Calculated properties

[r²SCAN] Pb3In4O12 (R3): crystal density = 8.58 g cm⁻³, signed distance to the hull of all other phases (positive above) = 19 meV atom⁻¹, cohesion energy = 4.16 eV atom⁻¹
[r²SCAN+rVV10] MgZrAs2Se6 (P-3m1): crystal density = 5.27 g cm⁻³, signed distance to the hull of all other phases (positive above) = 25 meV atom⁻¹, cohesion energy = 3.83 eV atom⁻¹
[r²SCAN] Zn2O (#115): crystal density = 6.40 g cm⁻³, signed distance to the hull of all other phases (positive above) = 38 meV atom⁻¹, cohesion energy = 2.98 eV atom⁻¹, Fermi-level density of states = 0.08 per eV per atom
[r²SCAN] Mn3RhSi (#198): crystal density = 7.11 g cm⁻³, signed distance to the hull of all other phases (positive above) = 5 meV atom⁻¹, cohesion energy = 4.41 eV atom⁻¹, Fermi-level density of states = 0.46 per eV per atom